Simulation summary

With RPBE, we obtain for diffusion of the Si self-interstitial along the (011) twin boundary in C54 TiSi2 (with a the shortest axis and c the longest) (remark: not checked against measurements) a segregation energy from the same defect in bulk TiSi2 (negative if bound) of -1.17 eV.